## WN (space group Pm-3m), Sb on N's site, rich limits set by the pure elements or spontaneous vacancies, ignoring other compounds
r2SCAN meta-GGA results
remark: not checked against measurements
solution energy of Sb under W-rich conditions, relative to bulk Sb: 6.53 eV
solution energy of Sb under N-rich conditions, relative to bulk Sb: 7.49 eV

## an extra Si atom in amorphous Cu50Zr50, relaxed from the largest voids, mean over sites
PBEsol on r2SCAN geometries results
remark: not checked against measurements; a learned potential made the glass
solution energy with respect to elemental bulk Si: -1.23 eV
E$_{sol}$ at the saddle point of the easiest hop, referenced to bulk Si: -0.38 eV

## hexagonal Ta$_5$N$_6$ (space group P6$_3$/mcm, #193), O interstitial, most stable position, O coordination: 3 Ta + 4 N, O precursor: H$_2$O, by-product: H$_2$
r2SCAN meta-GGA results
remark: not checked against measurements; the real crystal is probably full of vacancies, unlike this ideal one
solution energy without ZPE correction: 3.16 eV
solution energy E$_{sol}$ including zero-point energy: 2.97 eV

## tetragonal TiAlN$_2$ (space group I4$_1$/amd, #141), B interstitial, most stable position, B coordination: 3 N + 1 Al, B precursor: B$_2$H$_6$, by-product: H$_2$
PBEsol on rescaled r2SCAN geometries results
remark: not checked against measurements
solution energy without ZPE correction: 5.21 eV
solution energy with zero-point vibrational energy (ZPVE) evaluated at the r2SCAN level: 4.93 eV

## VSi2 (space group P6222), interstitial O, most stable site, O taken from H2O with release of H2
RPBE on rescaled r2SCAN geometries results
remark: not checked against measurements
solution energy without ZPE correction: 2.93 eV
solution energy with zero-point vibrational energy (ZPVE) evaluated at the r2SCAN level: 2.75 eV

## hexagonal TaN (space group P$\bar{6}$2m, #189), He trapped at a vacancy of N, He with 3 Ta and 1 N neighbors, including vacancy formation, chemical potentials from gaseous He and pure N
r2SCAN meta-GGA results
remark: not checked against measurements
solution energy without ZPE correction: 7.57 eV
solution energy E$_{sol}$ including zero-point energy: 7.69 eV

## cubic PtAl$_2$ (space group Fm$\bar{3}$m, #225), Be atom occupying a Pt lattice site, Δμ$_i$ ≤ 0 and vacancy E$_f$ ≥ 0 as the only bounds on the rich limits, no limits from other compounds
r2SCAN meta-GGA results
remark: not checked against measurements
solution energy of Be under Pt-rich conditions, relative to bulk Be: 2.90 eV
solution energy of Be under Al-rich conditions, relative to bulk Be: 0.00 eV

## orthorhombic MoN (space group Pnma, #62), vanadium atom occupying a Mo lattice site, Δμ$_i$ ≤ 0 and vacancy E$_f$ ≥ 0 as the only bounds on the rich limits, no limits from other compounds
RPBE on r2SCAN geometries results
remark: not checked against measurements; the perfect host can distort, which makes this less sure
solution energy of V under Mo-rich conditions, relative to bulk V: -1.25 eV
solution energy of V under N-rich conditions, relative to bulk V: -1.69 eV

## an extra Mg atom in amorphous TaB2, relaxed from the largest voids, mean over sites
r2SCAN meta-GGA results
remark: not checked against measurements; a learned potential made the glass
solution energy with respect to elemental bulk Mg: 1.32 eV

## tetragonal MoSi$_2$ (space group I4/mmm, #139), Pd atom occupying a Mo lattice site
optB86b-vdW on r2SCAN geometries results
remark: not checked against measurements; may not be converged with the cell's size
dissolution energy of Pd with elemental bulk Pd and Mo as reference states: 2.03 eV

## hexagonal Ta$_2$AlC (space group P6$_3$/mmc, #194), F trapped at a vacancy of Al, F coordination: 2 Al + 2 Ta, incl. E$_f$ of the Al vacancy, μ_F from F$_2$(g), μ_Al from elemental Al
PBEsol on rescaled r2SCAN geometries results
remark: not checked against measurements
solution energy without ZPE correction: -0.28 eV
solution energy with zero-point vibrational energy (ZPVE) evaluated at the r2SCAN level: -0.26 eV

## orthorhombic TiSi (space group Pnma, #62), Ir atom occupying a Ti lattice site, Δμ$_i$ ≤ 0 and vacancy E$_f$ ≥ 0 as the only bounds on the rich limits, no limits from other compounds
r2SCAN meta-GGA results
remark: not checked against measurements
solution energy of Ir under Ti-rich conditions, relative to bulk Ir: 1.82 eV
solution energy of Ir under Si-rich conditions, relative to bulk Ir: 0.21 eV

## hexagonal V$_2$AlC (space group P6$_3$/mmc, #194), Fe atom occupying a vanadium lattice site
optB86b-vdW on r2SCAN geometries results
remark: not checked against measurements
dissolution energy of Fe with elemental bulk Fe and V as reference states: 1.32 eV

## cubic NiSi$_2$ (space group Fm$\bar{3}$m, #225), Ge atom occupying a Si lattice site
PBEsol on r2SCAN geometries results
remark: not checked against measurements
dissolution energy of Ge with elemental bulk Ge and Si as reference states: 0.49 eV

## extra indium atom in compacted amorphous SiO$_2$, charge q = +3, E$_F$ − E$_{VBM}$ = E$_g$/2, mean of the per-cell minimum-energy sites
HSE06 on r2SCAN geometries results
remark: not checked against measurements; the glass is a bond-switching model
solution energy with a gas-phase In atom as reference: 2.75 eV

## cubic HfC (space group Fm$\bar{3}$m, #225), Cd atom occupying a Hf lattice site
PBEsol on r2SCAN geometries results
remark: not checked against measurements
dissolution energy of Cd with elemental bulk Cd and Hf as reference states: 7.31 eV

## ZrSi2 (space group Cmcm), Sn on Si's site, the lowest of the inequivalent sites
r2SCAN meta-GGA results
remark: not checked against measurements
dissolution energy of Sn with elemental bulk Sn and Si as reference states: 0.54 eV

## cubic ZrC (space group Fm$\bar{3}$m, #225), Bi atom occupying a Zr lattice site
r2SCAN meta-GGA results
remark: not checked against measurements
dissolution energy of Bi with elemental bulk Bi and Zr as reference states: 7.99 eV

## hexagonal Ti$_3$SiC$_2$ (space group P6$_3$/mmc, #194), Au atom occupying a Si lattice site
optB86b-vdW on r2SCAN geometries results
remark: not checked against measurements
dissolution energy of Au with elemental bulk Au and Si as reference states: 0.85 eV

## amorphous SiOₓ with x = 1.75 (modelled as Si40O70), one N2 molecule, at one cell's lowest site, centred 3.39 Å from the nearest atom of the undisturbed glass, closest contact N to O 3.22 Å
PBE0-D3(BJ) on r2SCAN+rVV10 geometries results
remark: not checked against measurements; the glass is a bond-switching model
solution energy (relative to the free gas, negative if bound): -0.32 eV

## tetragonal Ti$_2$N (space group P4$_2$/mnm, #136), Sb atom occupying a N lattice site, Δμ$_i$ ≤ 0 and vacancy E$_f$ ≥ 0 as the only bounds on the rich limits, no limits from other compounds
RPBE on r2SCAN geometries results
remark: not checked against measurements
solution energy of Sb under Ti-rich conditions, relative to bulk Sb: 4.55 eV
solution energy of Sb under N-rich conditions, relative to bulk Sb: 8.11 eV

## TaC (space group Fm-3m), interstitial P, most stable site, P takes a site of C and pushes that atom out, P next to 1 C, host C displaced off the lattice sites, P taken from P2 gas
r2SCAN meta-GGA results
remark: not checked against measurements; the small cell strains the interstitial, raising its energy
solution energy without ZPE correction: 6.19 eV
solution energy E$_{sol}$ including zero-point energy: 6.25 eV

## cubic RuTi (space group Pm$\bar{3}$m, #221), Sc atom occupying a Ru lattice site
RPBE on r2SCAN geometries results
remark: not checked against measurements; may not be converged with the cell's size
dissolution energy of Sc with elemental bulk Sc and Ru as reference states: 2.54 eV

## an extra Bi atom in amorphous Ru50Zr50, relaxed from the largest voids, mean over sites
r2SCAN meta-GGA results
remark: not checked against measurements; a learned potential made the glass
solution energy with respect to elemental bulk Bi: 0.55 eV
E$_{sol}$ at the saddle point of the easiest hop, referenced to bulk Bi: 1.80 eV